First-principles data

substitutional nickel impurity at the Σ5 (310)[001] symmetric tilt grain boundary in face-centered cubic copper, 1 Ni/(0.20 nm² GB), tension ⊥ GB, T = 0 K, fixed lateral cell, 40-site bicrystal, min. width 3.6 Å, GB–GB distance 12 Å, ε vs. clean bicrystal length, tension > 0 by RPBE (remark: the boundary hardly binds this guest, so it's unlikely to reach this coverage) → normal stress σ_n (ε = 14.25%) 12.7 GPa